Calculated properties

We ran GGA-PBE on PtV6Si [Pm-3] and found that its bulk modulus is 210 GPa.

We ran PBE+D3(BJ) on GaInS2 [P-6m2] (remark: without LO-TO splitting) and found that its highest-frequency Γ mode without LO–TO splitting is 332 cm⁻¹.

We ran rSCAN on Pd3Ag3Sn2 [Pmm2] and found that its E_form is -0.2 eV per atom.

When Y2OSeTe [R3m] is calculated with r2SCAN+rVV10, the computed E_gap is 0.7 eV.

When Hf2Si2SO7 [Cm] (+1.8% shear strain between [100] and [010]) is calculated with r2SCAN meta-GGA, the average distance from each atom to its closest neighbor is 1.740 angstrom, the distance from silicon to the closest atom in its first coordination shell is 1.615 angstrom and the longest Si bond length in the first coordination shell is 1.672 angstrom.

When lutetium scandate [R3m] is calculated with MACE-MPA-0 (machine-learned potential), the c44 is 69.61 GPa, the polycrystalline Poisson's ratio ν (Hill average) is 0.323, the polycrystalline longitudinal sound velocity is 5.920 km s⁻¹, the vt (polycrystal) is 3.028 km s⁻¹ and the elastic Debye temperature θD is 426.7 K.

When Ti2W2Si3Ge [Pmm2] ((010) in-plane biaxial strain of +2%) is calculated with GGA-PBEsol, the longest Ti bond length in the first coordination shell is 3.102 angstrom and the (010) out-of-plane strain is -1.739 %.

When Mn2Fe4HgGe [R-3m] is calculated with DFT-LDA (remark: not the ground state), the magnetization M is 0.5 μB per atom.

We ran r2SCAN meta-GGA on IrMoGe2 [P2_1] (-2.4% biaxial strain parallel to (001), zero out-of-plane strain) and found that its density of states within about 0.2 eV of the Fermi energy is 0.561 states/eV per atom.

We ran rigid-ion Morse (force field) on ZrGeSi2O8 [C2/m] ((001) in-plane biaxial strain of +2.4%) and found that its E(ε) − E(0) is 15.41 meV atom⁻¹ and its average of the two in-plane principal stresses (tension taken as positive) is 10.31 GPa.

We ran r2SCAN meta-GGA on cubic perovskite barium ruthenate and found that its spin polarization near the Fermi level is -52.22 %.

We ran CHGNet 0.3.0 (machine-learned potential) on Pb3La [Pm-3m] and found that its bulk modulus is 45 GPa.

We ran GGA-PBE on Sn4Ni6C [P6_3/mmc] and found that its length of lattice vector a is 5.409 angstrom and its cell length c is 12.97 angstrom.

We ran SevenNet-0 (machine-learned potential) on ZrFeO3 [R3c] and found that its softest optical mode frequency at q = 0 (negative if unstable) is 108.4 cm⁻¹.

When MoTi [P4/mmm] is calculated with GGA-PBE, the magnetization M is 0.1 μB per atom.

We ran GGA-PBEsol on Ce2BeAs2Te [P-6m2] (at 1.5 GPa) and found that its atomic volume is 30 Å³/atom.